{"formula": "Ru(0001) (clean surface)", "case": "C atom (bonded to 3 H and C) of intact adsorbed Si(nPr)Cl3, adsorption density 0.99 nm⁻²", "xc": "r2SCAN ΔSCF on r2SCAN+rVV10 geometries", "remark": "not checked against measurements; at best metastable, as a reacted form is lower", "core-level C 1s binding-energy shift (relative to C bonded to 3 H and C in gaseous Si(nPr)Cl3, after adding the adsorbate-free surface's work function) [eV]": -1.19, "initial-state part of the C 1s shift (relative to C bonded to 3 H and C in gaseous Si(nPr)Cl3, after adding the adsorbate-free surface's work function) [eV]": 0.79, "final-state (screening) part of the C 1s shift (relative to C bonded to 3 H and C in gaseous Si(nPr)Cl3, after adding the adsorbate-free surface's work function) [eV]": -1.98}
{"formula": "OH-terminated amorphous SiO2 (4.1 OH nm⁻²)", "case": "C atom (in C3H9Si; bonded to 3 H and Si; one of 3 alike) of the adsorbed product of the step O-H* + SiMe3Cl → O-SiMe3* + HCl, adsorption density 0.69 nm⁻²", "xc": "r2SCAN ΔSCF on r2SCAN+rVV10 geometries", "remark": "not checked against measurements; one small patch, and a learned potential made the glass; the surface is metastable, as it has a lower form; the product may have lower forms", "core-level shift (CLS) of C 1s relative to the C atom with 3 H and one Si as nearest neighbors in the free Me3SiCl molecule [eV]": -0.38, "initial-state part of the C 1s shift (relative to C bonded to 3 H and Si in gaseous SiMe3Cl) [eV]": 0.20, "final-state (screening) part of the C 1s shift (relative to C bonded to 3 H and Si in gaseous SiMe3Cl) [eV]": -0.58}
{"formula": "clean RuAl(110) slab", "case": "C atom (in C11H22HfN3; bonded to 3 H and N; one of 6 alike) of reacted HfCp(NMe2)3 (split into C11H22HfN3 (on Al and Ru) and H (on Ru)), adsorption density 1.00 nm⁻²", "xc": "RPBE ΔSCF on r2SCAN+rVV10 geometries", "remark": "not checked against measurements; other products may be lower", "C 1s binding energy shift with respect to C bound to 3 H and one N in gaseous CpHf(NMe2)3 after addition of the adsorbate-free surface's work function [eV]": -0.87}
{"formula": "p(2×2)-O/Ir(111) (0.25 ML, fcc hollow)", "case": "C atom (bonded to 4 C) of intact adsorbed dicobalt hexacarbonyl tert-butylacetylene, adsorption density 0.98 nm⁻²", "xc": "PBEsol ΔSCF on r2SCAN+rVV10 geometries", "remark": "not checked against measurements; at best metastable, as a reacted form is lower", "core-level C 1s binding-energy shift (relative to C bonded to 4 C in gaseous CCTBA, after adding the adsorbate-free surface's work function) [eV]": -0.49}
{"formula": "bare C54-phase TiSi2(001)", "case": "C atom (bonded to O and Co, and to 2 Si and Ti of the surface) of intact adsorbed CoCp(CO)2, adsorption density 0.64 nm⁻²", "xc": "PBEsol ΔSCF on r2SCAN+rVV10 geometries", "remark": "not checked against measurements; the thin slab distorts; the surface is metastable, as it has a lower form; at best metastable, as a reacted form is lower; a bond of the surface opens", "ΔEB(C 1s) relative to C bound to O and Co in CoCp(CO)2 gas after adding Φ of the adsorbate-free surface [eV]": -4.53}
{"formula": "bare alpha-Al2O3 (0001)", "case": "C atom (bonded to 2 H, C and Ga, and to Al of the surface) of intact adsorbed GaEt3, adsorption density 0.73 nm⁻²", "xc": "PBEsol ΔSCF on r2SCAN+rVV10 geometries", "remark": "not checked against measurements; at best metastable, as a reacted form is lower", "core-level C 1s binding-energy shift (relative to C bonded to 2 H, C and Ga in gaseous GaEt3) [eV]": -0.15}
{"formula": "W(110) (clean surface)", "case": "C atom (bonded to 2 H and C, and to 3 W of the surface) of intact adsorbed (2,4-dimethylpentadienyl)(ethylcyclopentadienyl)ruthenium, adsorption density 0.88 nm⁻²", "xc": "r2SCAN ΔSCF on r2SCAN+rVV10 geometries", "remark": "not checked against measurements; partly dissociated, with a bond stretched by over 18%", "core-level C 1s binding-energy shift (relative to C bonded to 2 H, C and Ru in gaseous Ru(EtCp)(dmpd), after adding the adsorbate-free surface's work function) [eV]": 0.65, "initial-state part of the C 1s shift (relative to C bonded to 2 H, C and Ru in gaseous Ru(EtCp)(dmpd), after adding the adsorbate-free surface's work function) [eV]": 3.16, "final-state (screening) part of the C 1s shift (relative to C bonded to 2 H, C and Ru in gaseous Ru(EtCp)(dmpd), after adding the adsorbate-free surface's work function) [eV]": -2.51}
{"formula": "hydroxylated m-HfO2(-111) with terminal and bridging OH coverages of 2.3 and 2.3 nm⁻²", "case": "C atom (in C5H6HfO; bonded to H, 2 C and Hf; one of 5 alike) of the adsorbed product of the step (O)2Hf(C5H5)(NMe2)* + H2O → (O)2Hf(C5H5)(OH)* + HNMe2 (earlier: HfCp(NMe2)3 binds at O-H and loses NMe2 as HNMe2, then the grafted group loses NMe2 as HNMe2 to another O-H), adsorption density 0.76 nm⁻²", "xc": "r2SCAN ΔSCF on r2SCAN+rVV10 geometries", "remark": "not checked against measurements; the product may have lower forms", "ΔEB(C 1s) vs. C bonded to H, 2 C and Hf in HfCp(NMe2)3(g) [eV]": -0.16, "initial-state part of the C 1s shift (relative to C bonded to H, 2 C and Hf in gaseous HfCp(NMe2)3) [eV]": 0.58, "final-state (screening) part of the C 1s shift (relative to C bonded to H, 2 C and Hf in gaseous HfCp(NMe2)3) [eV]": -0.74}
{"formula": "clean (010)-oriented NiSi surface (Pnma convention, b shorter than a and c)", "case": "C atom (in C2H3O; bonded to O and C, and to Si and Ni of the surface) of reacted acetic acid (split into C2H3O (on Ni and Si) and OH (on Si)), adsorption density 0.89 nm⁻²", "xc": "RPBE ΔSCF on r2SCAN+rVV10 geometries", "remark": "not checked against measurements; the thin slab distorts; the surface is metastable, as it has a lower form; other products may be lower", "C 1s core-level shift relative to C bonded to 2 O and one C in gas-phase AcOH after adding the work function of the adsorbate-free surface [eV]": -6.06}
{"formula": "Mo(110) (clean surface)", "case": "C atom (bonded to H and 2 C; one of 2 alike) of intact adsorbed RuCp2, adsorption density 0.89 nm⁻²", "xc": "r2SCAN ΔSCF on r2SCAN+rVV10 geometries", "remark": "not checked against measurements; partly dissociated, with a bond stretched by over 18%", "EB(C 1s) + Φ(adsorbate-free surface) − EB(C 1s, C bonded to H, 2 C and Ru in RuCp2 gas) [eV]": -1.52, "initial-state part of the C 1s shift (relative to C bonded to H, 2 C and Ru in gaseous RuCp2, after adding the adsorbate-free surface's work function) [eV]": 1.30, "final-state (screening) part of the C 1s shift (relative to C bonded to H, 2 C and Ru in gaseous RuCp2, after adding the adsorbate-free surface's work function) [eV]": -2.82}
{"formula": "OH-terminated amorphous InGaZnO4 (6.9 OH nm⁻²)", "case": "C atom (in C10H14InO4; bonded to 3 H and C; one of 4 alike) of the adsorbed product of the step O-H* + In(acac)3 → O-In(acac)2* + Hacac, adsorption density 0.86 nm⁻²", "xc": "r2SCAN ΔSCF on r2SCAN+rVV10 geometries", "remark": "not checked against measurements; one small patch, and a learned potential made the glass; the surface is metastable, as it has a lower form; the product may have lower forms", "core-level C 1s binding-energy shift (relative to C bonded to 3 H and C in gaseous In(acac)3) [eV]": -0.59, "initial-state part of the C 1s shift (relative to C bonded to 3 H and C in gaseous In(acac)3) [eV]": 0.29, "final-state (screening) part of the C 1s shift (relative to C bonded to 3 H and C in gaseous In(acac)3) [eV]": -0.88}
{"formula": "4H-SiC", "sg": "P63mc", "case": "interstitial Si, 4H polytype, charge 0, on the Si site with 4 C at 1.89 to 1.90 Å, atom: C with 5 Si at 1.89 to 2.03 Å, 1.9 Å from the defect", "xc": "r2SCAN ΔSCF", "remark": "such values missed their lab check", "C 1s XPS chemical shift vs. the equivalent site in the defect-free crystal [eV]": 0.85, "C 1s core-level shift with respect to the site-averaged pristine bulk value [eV]": 0.88, "C 1s initial-state CLS vs. the equivalent site in defect-free bulk [eV]": 1.13, "screening contribution to the C 1s binding-energy shift with respect to the corresponding site in the pristine crystal [eV]": -0.28}
{"formula": "clean CoSi2(111) with the surface stacking sequence Si/Co/Si", "case": "C atom (bonded to 2 O and C) of intact adsorbed acetic acid, adsorption density 0.91 nm⁻²", "xc": "PBEsol ΔSCF on r2SCAN+rVV10 geometries", "remark": "not checked against measurements; at best metastable, as a reacted form is lower", "C 1s core-level shift relative to C bonded to 2 O and one C in gas-phase AcOH after adding the work function of the adsorbate-free surface [eV]": -2.34}
{"formula": "a-Si3N4 with 4.3 NH2/nm² and 4.3 NH/nm²", "case": "C atom (bonded to 3 H and N; one of 8 alike) of intact adsorbed Sn(NMe2)4, adsorption density 0.86 nm⁻²", "xc": "r2SCAN ΔSCF on r2SCAN+rVV10 geometries", "remark": "not checked against measurements; one small patch, and a learned potential made the glass; the surface is metastable, as it has a lower form; partly dissociated, with a bond stretched by over 18%; a bond of the surface opens", "XPS chemical shift of C 1s relative to carbon bonded to 3 H and N in gaseous tetrakis(dimethylamino)tin [eV]": -0.88, "initial-state shift ΔE_init(C 1s) relative to C bonded to 3 H and N in a free Sn(NMe2)4 molecule [eV]": 0.09, "final-state (screening) part of the C 1s shift (relative to C bonded to 3 H and N in gaseous Sn(NMe2)4) [eV]": -0.97}
{"formula": "clean TiN(100) slab", "case": "C atom (in C5H2F5O2; bonded to 2 F and C) of reacted hexafluoroacetylacetone (enol) (split into C5H2F5O2 (on Ti) and F (on Ti)), adsorption density 0.86 nm⁻²", "xc": "PBEsol ΔSCF on r2SCAN+rVV10 geometries", "remark": "not checked against measurements; other products may be lower", "core-level C 1s binding-energy shift (relative to C bonded to 3 F and C in gaseous Hhfac, 1.34, 1.34, 1.34 and 1.52 Å from its heavy neighbours, after adding the adsorbate-free surface's work function) [eV]": -7.35}
{"formula": "atomistic model 3 of SiO2 on the basal planes of 4H-SiC", "case": "C atom (bonded to 4 Si at 1.82 to 1.87 Å; 2.6 Å from the defect's centre; 1.5 Å into the 4H-SiC from the interface at the Si face (0001) of 4H-SiC) at a C dangling bond (backed by three Si, a C adatom on the hollow site) (charge 0; spin moment 1 μB; 0.4 Å into the amorphous SiO2 from the interface at the Si face (0001) of 4H-SiC) in a stack", "xc": "r2SCAN ΔSCF on HSE06 geometries", "remark": "atoms' shifts narrowly missed their lab check; one small model of the interface; the mean of any spin-split line", "C 1s CLS vs. the same atom with the defect absent [eV]": 0.05}
{"formula": "clean NiAl(110) slab", "case": "C atom (bonded to 3 H and Si; one of 3 alike) of intact adsorbed SiMe3F, adsorption density 1.08 nm⁻²", "xc": "r2SCAN ΔSCF on r2SCAN+rVV10 geometries", "remark": "not checked against measurements; the hole is probably overscreened in this small cell", "core-level C 1s binding-energy shift (relative to C bonded to 3 H and Si in gaseous SiMe3F, after adding the adsorbate-free surface's work function) [eV]": -0.42, "final-state (screening) part of the C 1s shift (relative to C bonded to 3 H and Si in gaseous SiMe3F, after adding the adsorbate-free surface's work function) [eV]": -1.55}